Compound	Space group	Functional	Remark	Heat of formation [eV atom⁻¹]
Sr-Au-Sn compound SrAuSn$_{3}$	I4mm	DFT (LDA)	-	-0.50
Cu-Ni-Ga-Al compound CuNiGaAl	P4mm	SCAN	-	-0.40
Hg7Se5Te2	R3m	r2SCAN+D4	doubtful: it includes the strain energy of another functional's geometry	-0.21
MgZnGeO4	Cmc21	DFT-PBEsol	-	-1.90
Sr-Li-Zn-Ga compound SrLiZn$_{2}$Ga	Imm2	DFT-HSE06	-	-0.19
Ga3AlN3As	R3m	PET-OMat-S (machine-learned potential)	-	-0.36
Pb3S4	Pbam	DFT (LDA)	doubtful: it includes the strain energy of another functional's geometry	-0.39
Cu2CdTiSTe3	Cm	DFT-r2SCAN	-	-0.50
Mo2AuC	P63/mmc	PET-OMAD-S (machine-learned potential)	-	-0.08
NaMg$_{2}$AlS$_{4}$ (sodium magnesium aluminum sulfide)	I$\bar{4}$2m	AM05	doubtful: it includes the strain energy of another functional's geometry	-1.22
LiBa$_{2}$AgSb$_{2}$ (lithium barium silver antimonide)	P$\bar{6}$m2	DFT-HSE06	-	-1.02
CaRh4P3	P4/mmm	DFT-HSE06	doubtful: it includes the strain energy of another functional's geometry	-1.10
Mn$_{3}$CdN (manganese cadmium nitride)	Pm$\bar{3}$m	DFT-r2SCAN	not the ground state	-0.31
Rh-Ni compound Rh$_{3}$Ni	P$\bar{6}$m2	DFT-HSE06	not the ground state; doubtful: it includes the strain energy of another functional's geometry	0.17
Ca4BaTe5	I4/mmm	DFT-r2SCAN	-	-1.91
ordered Ba$_{0.5}$Sr$_{0.5}$TaNO$_{2}$	I4mm	SevenNet-0 (machine-learned potential)	-	-2.37
AuCuSb (gold copper antimonide)	F$\bar{4}$3m	PET-OMat-S (machine-learned potential)	-	0.04
HfYB$_{4}$ (hafnium yttrium boride)	Pmmm	SevenNet-l3i5 (machine-learned potential)	-	-0.78
MgNOSc	P4/mmm	r2SCAN+rVV10	-	-2.61
LuAl$_{2}$N$_{3}$ (lutetium aluminum nitride)	Imm2	DFT-r2SCAN	-	-1.56
Br$_{2}$Cl$_{4}$Fr$_{2}$KSc	I4/mmm	AM05	-	-1.95
Ba$_{2}$FLuO$_{3}$	P4/nmm	SOGGA	-	-3.24
ordered Y$_{2}$Se$_{0.5}$S$_{2.5}$	Cm	PET-OMat-S (machine-learned potential)	-	-2.07
Ti-Ir-Cd-Al compound TiIrCdAl	F$\bar{4}$3m	PET-MAD-S 1.6 (machine-learned potential)	-	-0.39
Ca-Au-Ga compound CaAu$_{2}$Ga$_{3}$	P6/mmm	r2SCAN+SOC	-	-0.45
NaMgSb (sodium magnesium antimonide)	F$\bar{4}$3m	DFT (LDA)	-	-0.47
Y$_{2}$Sc$_{2}$Sn$_{2}$N (yttrium scandium tin nitride)	I4/mmm	PET-OMat-S (machine-learned potential)	-	-1.14
Ga-Sn compound Ga$_{3}$Sn	Pm$\bar{3}$m	DFT (LDA)	-	0.07
LaInO (lanthanum indium oxide)	P4/nmm	DFT (LDA)	doubtful: it includes the strain energy of another functional's geometry	-2.24
KAgPtF6	P312	rev-vdW-DF2	-	-1.73
Ba3Pd3Zn3CdSi2	Cm	rev-vdW-DF2	doubtful: it includes the strain energy of another functional's geometry	-0.44
CN$_{2}$Ti$_{4}$	I$\bar{4}$m2	DFT-PBEsol	-	-1.44